Simulation summary

DFT-r2SCAN run on monoclinic Nb-Ga compound Nb₅Ga in No. 10, [100] axis strained uniaxially by -0.75% finished: lowest optical phonon at the zone centre (negative if imaginary) = 102.0 cm⁻¹
rigid-ion Morse (force field) run on spinel Ni₂GeO₄, +1% (001) biaxial strain finished: volume = 10.2 Å³/atom
DFT-PBEsol run on trigonal magnesium mercury zinc selenide (MgHgZnSe₃) in No. 156, -3% (112̄0) biaxial strain finished: energy relative to the unstrained cell = 11.59 meV/atom, mean in-plane stress, positive in tension = -2.356 GPa
MACE-MPA-0 (machine-learned potential) run on rhombohedral Mg₆HgSe₃Te₄ in No. 160 finished: lowest optical phonon at the zone centre (negative if imaginary) = 17.23 cm⁻¹
DD-RSH-CAM run on 2H-SiC in P63mc, +2.25% shear strain between [11-20] and [1-100] finished: calculated smallest direct gap = 5.292 eV; vs expt.: unstrained SiC (3C, F-43m): smallest direct gap = 6.0 eV (298 K)
DFT-HSE06 run on HfScCoNi in Amm2 finished: transverse speed of sound in a polycrystal = 2.292 km/s, elastic Debye temperature = 305.7 K
DFT-r2SCAN run on ZnIn2SiO6 in R3 finished: mean electron mass = 0.26 m_e
SG4 run on tetragonal Ti-Cu-Zn-Al compound TiCu₄ZnAl₂ in No. 123 finished: volume = 13.1 Å³/atom
optPBE-vdW run on tetragonal Ti-Co-Ag compound Ti₃Co₂Ag in No. 123 finished: net moment = 0.35 μB/atom
r2SCAN+SOC run on tetragonal Mg-La-Zn compound Mg₂LaZn₂ in No. 139, -3% (110) biaxial strain finished: density of states within about 0.2 eV of the Fermi level = 0.795 states/eV per atom, mean in-plane stress, positive in tension = -3.180 GPa
DFT-PBEsol run on tetragonal CaMg₂NP in No. 123 (remark: without LO-TO splitting) finished: top optical phonon = 557 cm-1
DFT (LDA) run on cubic yttrium aluminum oxide (Y₃AlO) in No. 221 finished: density of states within about 0.4 eV of the Fermi level = 0.593 states/eV per atom